First-principles data

At the ωB97M-V//ωB97X-D3(BJ) level, the gas-phase dissociative electron attachment e⁻ + Sn(MeCp)2 → Sn(MeCp)⁻ (rearranged) + MeCp (remark: not checked against measurements) shows a thermochemical threshold energy at 0 K of 1.91 eV.
At the PBE0-D3(BJ)//ωB97X-D3(BJ) level, the gas-phase dissociative ionization e⁻ + BMe2(SiMe3) → BMe2⁺ + SiMe3 + 2 e⁻ (remark: not checked against measurements) shows a thermochemical threshold energy at 0 K of 9.55 eV.